Calculated properties

Crystal	Symmetry	System	Method	Remark	Result
UCu2P2O10	C2/m	chlorine substitutional on oxygen (site 4 of 4), 1 out of 20	GGA-PBEsol	doubtful	total spin magnetic moment of the cell 0.045 Bohr magnetons; maximum site-projected spin moment 0.537 Bohr magnetons
LaAg2SnGe (100) surface	I4mm	6.6 Å thick film	r²SCAN	-	electron work function 3.78 eV
Fe3Co2	P4/mmm	(110) surface, 4.0 Å film	HSE	-	theoretical band gap 0.00 eV
Al2PN	Cm	oxygen substitutional on phosphorus (site 1 of 2), 1 out of 9	PBEsol+D3(BJ)	doubtful: the moment doesn't fit the electron count, so bands are partly filled on this k-mesh	total spin magnetic moment of the cell 0.780 Bohr magnetons; maximum site-projected spin moment 0.041 Bohr magnetons
Ga3Al4BN8	Cm	neutral vacant aluminum site (site 3 of 3), 32 atoms/cell	r²SCAN+D3(BJ)	doubtful: the cell, or its vacuum, may be too small for this result	total spin magnetic moment of the cell 1 Bohr magnetons; maximum site-projected spin moment 0.400 Bohr magnetons
Mo3Cr13	Amm2	-	r²SCAN	-	average DOS within approximately ±0.4 eV of the Fermi level 0.724 states/eV per atom
SrCa2MgAu4	R-3m	(10-10) surface, 7.2 Å film	r²SCAN	-	E_surf 0.74 J m-2
Sr2PdNiAs4	Pm	-	GGA-PBEsol	-	a-axis length 4.431 Å; b-axis lattice constant 4.441 Å; unit cell dimension c 8.612 Å